Crystal & Space group & Theory & Hole effective mass (harmonic mean over directions) [m_e] \\
\hline
La2SnSe4 & C2/m & r2SCAN & 0.825 \\